Calculated properties

Within rev-vdW-DF2, the reaction Zr(N(CH3)2)(Cp)* → Zr(Cp)* + N(CH3)2* on Al-terminated D023-ZrAl3(110) (remark: this method missed its lab check; the barrier may be too low, as DFT didn't follow the whole path) is found to have an activation barrier from the adsorbed reactant of 1.02 eV. the dissociation of adsorbed CCCHCHCO into adsorbed CCHCHCC and O on Ir(100) was studied in RPBE//rev-vdW-DF2, where its activation barrier from the adsorbed reactant equals 1.07 eV. Within RPBE//rev-vdW-DF2, dissociation of adsorbed Si2Cl6 into adsorbed SiCl2SiCl3 and adsorbed Cl on Ni-terminated δ-Ni2Si(100), axes ordered b < a < c, at a PF3 precoverage of 1.9 nm⁻² (slab area 1.05 × 10⁻¹⁴ cm² per cell) (remark: the reactant is unbound in this method, so this means little) is found to have an activation barrier from the adsorbed reactant of 0.58 eV. Within optB88-vdW//rev-vdW-DF2, the reaction Ni(tmeda)Cl2* → Ni(CH3N(CH3)CH2CHN(CH3)CH3)Cl2* + H* on Al/Ni-terminated NiAl(110) precovered with 11.0 H per nm² (1.64 nm² cell, tmeda: tetramethylethylenediamine) (remark: the same calculation in rev-vdW-DF2 missed its lab check on clean surfaces' barriers; the surface itself rearranges) is found to have an activation barrier from the adsorbed reactant of 2.74 eV, an energy of the transition state relative to the gas-phase reactant of 0.67 eV and an energy of the transition state less that on the clean surface, both relative to the gas of 0.16 eV. Within RPBE//rev-vdW-DF2, the reaction NiH(tmeda)Cl* → Ni(tmeda)Cl* + H* on Ni(111) (tmeda: tetramethylethylenediamine) is found to have an activation barrier from the adsorbed reactant of 0.17 eV. the reaction AlH(Cp)* → AlH* + (Cp)* on Al/Cu-terminated θ-CuAl2(101) was studied in rev-vdW-DF2 (remark: this method missed its lab check; DFT didn't follow the whole path), where its activation barrier from the adsorbed reactant equals 0.65 eV. Within optB88-vdW//rev-vdW-DF2, the reaction Ru(dmbd)(CO)3* → Ru(CH3C(CH)C(CH2)CH3)(CO)3* + H* on Ru(0001) precovered with 10.1 H per nm² (1.59 nm² cell, dmbd: 2,3-dimethylbutadiene) (remark: the same calculation in rev-vdW-DF2 missed its lab check on clean surfaces' barriers; a ligand is bound by another atom than usual; the search may have missed a lower arrangement of the layer) is found to have an activation barrier from the adsorbed reactant of 0.75 eV. Within RPBE//rev-vdW-DF2, splitting of CHCH(CH)O* into co-products CHCHO* and CH* on the (100) face of rhodium is found to have an activation barrier from the adsorbed reactant of 0.52 eV. SiF3N(CH3)2* → N(CH3)2* + SiF3* on the Si/Ti-terminated C54-TiSi2(131) surface, indexed with a < b < c was studied in r2SCAN+rVV10//rev-vdW-DF2 (remark: the same calculation in rev-vdW-DF2 missed its lab check; DFT didn't follow the whole path), where its activation barrier from the adsorbed reactant equals 0.28 eV and its energy of the transition state relative to the gas-phase reactant equals -0.94 eV. Within r2SCAN+rVV10//rev-vdW-DF2, the surface reaction SiH3CH3(ads) → SiH2CH3(ads) + H(ads) on Co/Si-terminated CoSi(100) initially covered with CO at 3.4 per nm² (slab area 1.17 × 10⁻¹⁴ cm² per cell) (remark: the same calculation in rev-vdW-DF2 missed its lab check on clean surfaces' barriers; the slab's lower magnetic state isn't used) is found to have an activation barrier from the adsorbed reactant of 0.25 eV, a reverse activation barrier from the separately adsorbed products of 0.42 eV and an energy of the transition state relative to the gas-phase reactant of -1.44 eV. the reaction SiH4* → SiH3* + H* on Ru/Si-terminated CsCl-type RuSi(110) precovered with 14.4 Si per nm² (slab area 0.97 × 10⁻¹⁴ cm² per cell) was studied in RPBE//rev-vdW-DF2 (remark: the surface itself rearranges), where its activation barrier from the adsorbed reactant equals 1.02 eV, its reverse activation barrier from the separately adsorbed products equals 1.52 eV and its energy of the transition state relative to the gas-phase reactant equals 1.11 eV. Within rev-vdW-DF2, cyclo[CH2CH2CH2CH2CHCH]* → cyclo[CH2CH2CH2CHCHCH]* + H* on the Si-terminated hexagonal MoSi2(10-11) surface (remark: this method missed its lab check) is found to have an activation barrier from the adsorbed reactant of 1.47 eV and an energy of the transition state relative to the gas-phase reactant of 0.07 eV. CHOH* → CH* + OH* on the Si-terminated HfSi(210) surface (b < c < a) was studied in RPBE//rev-vdW-DF2, where its activation barrier from the adsorbed reactant equals 0.18 eV. the reaction SiCl2CH3* → CH3* + SiCl2* on W(110) was studied in optB88-vdW//rev-vdW-DF2 (remark: the same calculation in rev-vdW-DF2 missed its lab check; only an estimate, as no saddle converged; further bonds break past the saddle), where its activation barrier from the adsorbed reactant equals 1.08 eV. Mo(NH2)(PF3)4* dissociation to Mo(NH)(PF3)4* and H* on the Mo/N termination of β-Mo2N(001) was studied in optB88-vdW//rev-vdW-DF2 (remark: the same calculation in rev-vdW-DF2 missed its lab check), where its activation barrier from the adsorbed reactant equals 1.21 eV. the reaction NbF5* → NbF4* + F* on Si-terminated NbSi2(10-12) precovered with 7.8 Cl per nm² (1.53 nm² cell) was studied in rev-vdW-DF2 (remark: this method missed its lab check on clean surfaces' barriers; the surface itself rearranges; the layer rearranges into a lower form than its reference; the layer has a lower arrangement that the search missed; counts from the reactant's rearranged layer), where its activation barrier from the adsorbed reactant equals 0.48 eV. the decomposition of surface-bound SiH2I2 to surface-bound SiHI2 and H on Si-terminated PtSi(011) (b < a < c) bearing an F precoverage of 5.1 per nm² (slab area 1.58 × 10⁻¹⁴ cm² per cell) was studied in RPBE//rev-vdW-DF2 (remark: it may split as it lands; the reactant is unbound in this method, so this means little), where its activation barrier from the adsorbed reactant equals 0.84 eV. Within r2SCAN+rVV10//rev-vdW-DF2, the reaction Hf(N(CH3)2)2(NH3)(Cp)* → Hf(N(CH3)2)2(Cp)* + NH3* on Hf/N-terminated HfN(100) (remark: the same calculation in rev-vdW-DF2 missed its lab check) is found to have an activation barrier from the adsorbed reactant of 0.32 eV. Within r2SCAN+rVV10//rev-vdW-DF2, Ta(CH3)3(NH2)Cl2* → Ta(CH3)3Cl2* + NH2* on TaN(10-11) (ε phase, N-term.) (remark: the same calculation in rev-vdW-DF2 missed its lab check; a bond is so stretched that an adsorbate may be little more than its pieces; a pose with a barely broken bond is lower; the barrier may be too low, as DFT didn't follow the whole path) is found to have an activation barrier from the adsorbed reactant of 0.12 eV. Within RPBE//rev-vdW-DF2, the reaction Ni(CH2CHCH2)(Cp)* → Ni(cyclo[CCHCHCHCH])(CH2CHCH2)* + H* on Si-terminated NiSi2(111) precovered with 7.8 Cl per nm² (slab area 1.15 × 10⁻¹⁴ cm² per cell) (remark: the surface itself rearranges; the layer rearranges into a higher form than its reference, and a lower one may exist; a lower path may have been missed) is found to have an activation barrier from the adsorbed reactant of 3.59 eV and an energy of the transition state relative to the gas-phase reactant of 3.57 eV. Within r2SCAN+rVV10//rev-vdW-DF2, the reaction Sc(cyclo[CCHCHCHCH])(Me-amd)(Cp)* → Sc(Me-amd)(Cp)* + cyclo[CCHCHCHCH]* on Sc/Si-terminated ScSi(010) (axes c < a < b) (Me-amd: N,N'-dimethylacetamidinate) (remark: the same calculation in rev-vdW-DF2 missed its lab check; an adsorbate's ring lies on the surface, and has nearly left its metal; the saddle is mainly another motion than the bond's breaking) is found to have an activation barrier from the adsorbed reactant of 0.31 eV. the reaction Ni(EtCp)2* → Ni(EtCp)* + (EtCp)* on Ni/Si-terminated NiSi(111) precovered with 2.6 H per nm² (slab area 1.54 × 10⁻¹⁴ cm² per cell) was studied in r2SCAN+rVV10//rev-vdW-DF2 (remark: the same calculation in rev-vdW-DF2 missed its lab check on clean surfaces' barriers; DFT didn't follow the whole path), where its activation barrier from the adsorbed reactant equals 1.21 eV. Within RPBE//rev-vdW-DF2, the reaction Mo(CH2CHCH2)Cp(CO)2* → Mo(CH2CHCH2)(CO)2* + (Cp)* on Mo(111) (remark: the barrier may be far too high, as the path may not begin at the reactant's lowest pose; only an estimate, as no saddle converged) is found to have an activation barrier from the adsorbed reactant of 1.33 eV and an energy of the transition state relative to the gas-phase reactant of -0.72 eV. cleavage of hydrogen from surface-bound CH2CH2NCH2, with CH2CHNCH2 and H both staying adsorbed, on Ni2Al3(10-11) terminated by aluminum was studied in rev-vdW-DF2 (remark: this method missed its lab check), where its activation barrier from the adsorbed reactant equals 0.37 eV.